First-principles data

Zr₃Se₄Te₂ (space group C2/m) was studied in DFT (LDA) (remark: doubtful: it includes the strain energy of another functional's geometry), where its ΔHf equals -1.22 eV per atom.

α-ThSi2-type LaSi2 (space group I41/amd) was studied in DFT-r2SCAN, where its ΔHf equals -0.71 eV per atom. As measured, it has a formation enthalpy of -44.4 kcal/mol (298 K).

Within PET-MAD-S 1.6 (machine-learned potential), Zr₂Ti₂IrCu (space group P4/mmm) is found to have a ΔHf of -0.43 eV per atom.

Within mBEEF, Ba₂PtF₆ (space group I4/mmm) (remark: doubtful: it includes the strain energy of another functional's geometry) is found to have a ΔHf of -3.02 eV per atom.

In₄SnSb₂Se (space group I4̄2m) was studied in DFT-PBEsol, where its ΔHf equals -0.12 eV per atom.

Within DFT-PBEsol, Ba2LaNbO6 (space group C2/m) is found to have a ΔHf of -3.15 eV per atom.

TaNb2WSe8 (space group Pmm2) was studied in rVV10, where its ΔHf equals -0.69 eV per atom.

Within LAK, MoPdS₄ (space group P2₁/c) (remark: doubtful: it includes the strain energy of another functional's geometry) is found to have a ΔHf of -0.35 eV per atom.

Within DFT-r2SCAN, Sn₃Cd₂SeTe₄ (space group R3m) (remark: doubtful: it includes the strain energy of another functional's geometry) is found to have a ΔHf of -0.34 eV per atom.

Within r2SCAN-L, Ti3RuZn2 (space group I4/mmm) (I4/mmm order with 67% unlike pairs) (remark: doubtful: it includes the strain energy of another functional's geometry) is found to have a ΔHf of -0.34 eV per atom.

Within DFT-r2SCAN, Mg₂CdZn₂Te₅ (space group I4̄m2) is found to have a ΔHf of -0.75 eV per atom.

Within DFT-PBEsol, LaNiO₃ (space group Imma) is found to have a ΔHf of -2.30 eV per atom.